CHCCHCHC* → CCHCHC* + CH* on Al-terminated Ni2Al3(10-11)
functional: RPBE//rev-vdW-DF2
forward activation barrier from the adsorbed reactant: 1.43 eV

the reaction Al(CH3)2(Cp)* → Al(CH3)2* + (Cp)* on Al/Ru-terminated RuAl(110)
functional: r2SCAN+rVV10//rev-vdW-DF2
remark: the same calculation in rev-vdW-DF2 missed its lab check; an adsorbate's ring lies on the surface, and has nearly left its metal; the slab's lower magnetic state isn't used; further bonds break past the saddle
forward activation barrier from the adsorbed reactant: 0.41 eV

reaction Ir(C2H4)2(Cp)* → Ir(cyclo[CCHCHCHCH])(C2H4)2* + H* on Ir(211) precovered with 7.7 NH per nm², 1.82 nm² cell
functional: optB88-vdW//rev-vdW-DF2
remark: the same calculation in rev-vdW-DF2 missed its lab check on clean surfaces' barriers; an adsorbate's ring lies on the surface, and has nearly left its metal
forward activation barrier from the adsorbed reactant: 0.39 eV

decomposition of SiH3CH3* to CH3* + SiH3* on t-WSi2(112) with Si termination and a precoverage of 14.5 Si/nm², 1.24 nm² cell
functional: RPBE//rev-vdW-DF2
remark: the surface itself rearranges; the layer rearranges into a lower form than its reference; an adsorbed state may be short-lived; the search may have missed a lower arrangement of the layer
forward activation barrier from the adsorbed reactant: 1.97 eV